HfO2 (space group C2/m) by GGA-PBEsol → avg. 1NN shell distance (Hf site) 2.065 Å
ZrHf3O8 (space group Cm) by GGA-PBE (remark: doubtful: the result may have an error that comes from the set-up or the analysis) → avg. 1NN shell distance (Hf site) 2.073 Å
HfSi5C3Ge3 (space group Pm) by GGA-PBEsol → avg. 1NN shell distance (Hf site) 2.275 Å
Pb2ZrHfO6 (space group P4mm) by GGA-PBE (remark: doubtful) → avg. 1NN shell distance (Hf site) 1.979 Å